First-principles data

Cu₂P₇ (#12)
functional: r2SCAN
elastic constant (C46): -8.1 GPa

Ba4GeSb (C2/c)
functional: r2SCAN
energy of formation: -0.81 eV per atom

LaNiIn3 (Pnma)
functional: r2SCAN
mean Bader basin volume (La): 24.8 Å³
mean Bader basin volume (Ni): 16.6 Å³
mean Bader basin volume (In): 24.5 Å³

Zn₂V (#139)
functional: r2SCAN
quadrupole coupling size (Zn): 8.25 MHz
highest NQR line (Zn): 2.47 MHz

PtZr₂Hf (#123)
functional: r2SCAN
unscreened plasma energy of free electrons: 4.31 eV
least unscreened plasma energy over polarisations: 3.50 eV
lowest plasmon: 16.09 eV
plasmonic quality −ε1/ε2 at 633 nm: 0.35
sunlight absorbed by an opaque piece: 37 %
daylight through a 10 nm film: 21 %

MgCdS2 (Pmn21)
functional: r2SCAN
mean Bader charge (Mg): 1.69 e
mean Bader charge (Cd): 0.90 e
mean Bader charge (S): -1.30 e

CsCl₄ (#14)
functional: r²SCAN+rVV10
mean Bader basin volume (Cs): 35.8 Å³
mean Bader basin volume (Cl): 29.5 Å³

InNi₂Sc₂ (#127)
functional: r2SCAN
absorption of a small sphere in water (400 to 700 nm): 17 μm²/μm³
absorption of a small sphere in water (700 to 1350 nm): 4.9 μm²/μm³